DFT results

With r2SCAN+rVV10 on rev-vdW-DF2 geometries, we obtain for an ordered monolayer of the carboxylic acid C5H10O2 (R-COOH → RCOO* + ½ H2, R = butyl) on (110) face of bare tantalum (3.72 molecules per nm², 2 per cell) (remark: this kind of calculation missed its lab check; such changes were mostly too negative; a carboxylate has bent over, and binds through its carbon too) an overlayer-induced change in work function ΔW of -1.88 eV.